Simulation summary

At the CCSD(T)//PBE0-D3(BJ) level, the gas-phase reaction In(NEtMe)3 → In(NHMe)(NEtMe)2 + C2H4 (remark: not checked against measurements) shows a single-step enthalpy barrier at 298 K of 253.7 kJ/mol.